{"compound": "NaBTiO4", "space_group": "I-4", "system": "cadmium-for-sodium substitution, site fraction 1/5", "method": "GGA-PBEsol", "net spin magnetic moment per cell [Bohr magnetons]": 1, "max. atomic spin moment ms [Bohr magnetons]": 0.270}
{"compound": "TaNbWMo", "space_group": "P4mm", "system": "(110) slab, 9.0 Å thin film", "method": "MACE-MPA-0 (machine-learned potential)", "specific surface energy [J/m²]": 2.7}
{"compound": "In2Ga2AlAs5", "space_group": "I-4m2", "method": "PET-OMAD-S (machine-learned potential)", "remark": "without LO-TO splitting", "highest phonon wavenumber at q = 0 (without LO–TO splitting) [cm^-1]": 355}
{"compound": "TiSn2TaSe5S3", "space_group": "Pm", "method": "DFT-LDA", "remark": "doubtful: it includes the strain energy of another functional's geometry", "mixing enthalpy with respect to P2/m TiSn2TaS8 and P2/m TiSn2TaSe8 [meV per atom]": -5.106}
{"compound": "CaCrF5", "space_group": "C2/c", "system": "lutetium-for-calcium substitution, site fraction 1/4", "method": "r2SCAN meta-GGA", "net spin magnetic moment per cell [Bohr magnetons]": 13, "max. atomic spin moment ms [Bohr magnetons]": 2.801}
{"compound": "CoRhNi6Cu6", "space_group": "Pm", "method": "r2SCAN-L", "electronic DOS in a window of about ±0.4 eV centered on the Fermi energy [states/eV per atom]": 0.923, "degree of spin polarisation around EF [%]": -52.82, "max. atomic spin moment ms [Bohr magnetons]": 1.635}
{"compound": "RhClI2", "space_group": "C2/m", "system": "two-dimensional crystal, 2-layer-thick film", "method": "HSE12s", "EA [eV]": 4.2}
{"compound": "Ti2MoP2", "space_group": "P4/mbm", "method": "r2SCAN-L", "calculated E_gap [eV]": 0.0}
{"compound": "Rh6Sn6SbS5", "space_group": "P-1", "system": "middle pair", "method": "mBEEF", "remark": "doubtful: it includes the strain energy of another functional's geometry", "pairwise interaction energy ΔE_int (positive = repulsive) [eV]": 0.222}
{"compound": "Nb4WC2N3", "space_group": "P3m1", "method": "r2SCAN meta-GGA", "cell parameter a [angstrom]": 2.968, "lattice parameter c [angstrom]": 14.38}
{"compound": "YPdZn", "space_group": "P-62m", "system": "(10-10) slab, 18.7 Å thin film", "method": "GGA-PBEsol", "specific surface energy [J/m²]": 1.5}
{"compound": "NbMoCr4", "space_group": "F-43m", "system": "Re substituting for Mo, 1 in 4", "method": "GAM", "electronic DOS in a window of about ±0.4 eV centered on the Fermi energy [states/eV per atom]": 1.359}
{"compound": "BaY2O4", "space_group": "Fd-3m", "method": "HSE06 hybrid DFT", "incompressibility [GPa]": 113}
{"compound": "calcium titanate (CaTiO3)", "space_group": "Imma", "system": "nitrogen-for-oxygen substitution (4-fold site), site fraction 1/24", "method": "DFT-LDA", "net spin magnetic moment per cell [Bohr magnetons]": 1, "max. atomic spin moment ms [Bohr magnetons]": 0.768}
{"compound": "NiPtSi4", "space_group": "P4/mmm", "method": "GGA-PBEsol", "incompressibility [GPa]": 156}
{"compound": "ScInS2", "space_group": "R-3m", "system": "lead-for-indium substitution, site fraction 1/7", "method": "GGA-PBEsol", "remark": "doubtful", "net spin magnetic moment per cell [Bohr magnetons]": 0.332, "max. atomic spin moment ms [Bohr magnetons]": 0.040}